{"formula": "LaZnSbO", "sg": "P4/nmm", "xc": "r2SCAN+rVV10", "density [g/cm³]": 6.73, "energy above competing phases [meV/atom]": -76, "cohesive energy [eV/atom]": 4.85}
{"formula": "DyCrO4 zircon", "xc": "HSE06", "density [g/cm³]": 5.89, "energy above competing phases [meV/atom]": -12}
{"formula": "CoZn3", "sg": "I4/mmm, no. 139", "case": "non-spin-polarized", "xc": "r2SCAN", "density [g/cm³]": 8.52, "cohesive energy [eV/atom]": 2.25, "states at Fermi level [per eV per atom]": 0.49}
{"formula": "TiTa4Nb4", "sg": "I4/mmm, no. 139", "xc": "r2SCAN+rVV10", "density [g/cm³]": 11.88, "energy above competing phases [meV/atom]": 27, "cohesive energy [eV/atom]": 7.24, "states at Fermi level [per eV per atom]": 1.31}
{"formula": "LiMnI4", "sg": "P2_1/c, no. 14", "xc": "r2SCAN+rVV10", "density [g/cm³]": 4.87, "energy above competing phases [meV/atom]": 44, "cohesive energy [eV/atom]": 2.63}
{"formula": "NdCo9Si2", "sg": "I4_1/amd, no. 141", "xc": "r2SCAN", "density [g/cm³]": 8.10, "energy above competing phases [meV/atom]": 99, "states at Fermi level [per eV per atom]": 0.70}
{"formula": "columbite-type CdV2O6", "xc": "r2SCAN+rVV10", "density [g/cm³]": 5.24, "energy above competing phases [meV/atom]": 12, "cohesive energy [eV/atom]": 5.47, "experiment": "CdV2O6 (C2/m): density = 4280 kg/m³, or 4.28 g/cm³"}
{"formula": "Ni2MnGa", "sg": "I4/mmm", "xc": "r2SCAN", "density [g/cm³]": 8.34, "energy above competing phases [meV/atom]": -37, "states at Fermi level [per eV per atom]": 0.35, "experiment": "Ni2MnGa (Fm-3m): density = 8.13 g/cm³ (single crystal)"}
{"formula": "AgHg2InTe4", "sg": "I-4, no. 82", "xc": "r2SCAN+rVV10", "density [g/cm³]": 6.91, "energy above competing phases [meV/atom]": 3, "cohesive energy [eV/atom]": 2.41}
{"formula": "Sc24Rh8CO7", "sg": "P2/m, no. 10", "case": "non-spin-polarized", "xc": "r2SCAN", "density [g/cm³]": 5.21, "cohesive energy [eV/atom]": 5.76, "states at Fermi level [per eV per atom]": 0.667}
{"formula": "CuTeSe", "sg": "P2_13, no. 198", "xc": "r2SCAN+rVV10", "density [g/cm³]": 6.96, "energy above competing phases [meV/atom]": 50, "cohesive energy [eV/atom]": 3.17, "states at Fermi level [per eV per atom]": 0.66}
{"formula": "Cu8TiSn3S12", "sg": "P1, no. 1", "xc": "B3LYP", "density [g/cm³]": 4.25, "energy above competing phases [meV/atom]": 8}
{"formula": "CuGaTeS", "sg": "Cc, no. 9", "xc": "r2SCAN", "density [g/cm³]": 5.38, "energy above competing phases [meV/atom]": 40, "cohesive energy [eV/atom]": 3.48}
{"formula": "CuGa2AsSe2", "sg": "Cm, no. 8", "xc": "r2SCAN", "density [g/cm³]": 5.42, "energy above competing phases [meV/atom]": 24, "cohesive energy [eV/atom]": 3.43}
{"formula": "Na2Ti12O25", "sg": "P1, no. 1", "xc": "r2SCAN+U", "density [g/cm³]": 3.49, "energy above competing phases [meV/atom]": 17}
{"formula": "ZnPdF6", "sg": "R-3, no. 148", "xc": "r2SCAN", "density [g/cm³]": 4.91, "energy above competing phases [meV/atom]": -78, "cohesive energy [eV/atom]": 3.23, "experiment": "density = 4.9 g/cm³ (LiSbF6 type, X-ray)"}
{"formula": "Cu(NH3)2(C2N3)2", "sg": "P2_1/c, no. 14", "xc": "r2SCAN+rVV10", "density [g/cm³]": 1.86, "energy above competing phases [meV/atom]": 222, "cohesive energy [eV/atom]": 4.56}
{"formula": "ScTiN2", "sg": "R-3m", "xc": "r2SCAN", "density [g/cm³]": 4.87, "energy above competing phases [meV/atom]": -1, "cohesive energy [eV/atom]": 6.64}
{"formula": "Rb12O5F2", "sg": "C2/m, no. 12", "xc": "r2SCAN", "density [g/cm³]": 3.79, "energy above competing phases [meV/atom]": 48, "cohesive energy [eV/atom]": 2.71}
{"formula": "Zr3GeSi", "sg": "Cmmm, no. 65", "xc": "r2SCAN", "density [g/cm³]": 6.51, "energy above competing phases [meV/atom]": 1, "cohesive energy [eV/atom]": 6.03, "states at Fermi level [per eV per atom]": 0.77}
{"formula": "beta-DyAl3", "xc": "PBEsol", "density [g/cm³]": 5.39, "energy above competing phases [meV/atom]": -32, "states at Fermi level [per eV per atom]": 0.29, "experiment": "DyAl3 (phase not stated): density = 5.267 g/cm³ (X-ray density)"}
{"formula": "1T-TiTe2", "sg": "P-3m1", "xc": "r2SCAN+rVV10", "density [g/cm³]": 6.11, "cohesive energy [eV/atom]": 4.11, "states at Fermi level [per eV per atom]": 0.41, "experiment": "density = 6.24 g/cm³, cohesive energy = 3.84 eV per atom (heats of formation)"}
{"formula": "Sc5In2Pb2", "sg": "Cmce", "xc": "r2SCAN", "density [g/cm³]": 6.53, "energy above competing phases [meV/atom]": 48, "cohesive energy [eV/atom]": 3.92, "states at Fermi level [per eV per atom]": 0.49}
{"formula": "ordered Mg0.75Cd0.25S", "sg": "Pm-3m, no. 221", "xc": "r2SCAN+rVV10", "density [g/cm³]": 3.56, "energy above competing phases [meV/atom]": 34, "cohesive energy [eV/atom]": 3.82}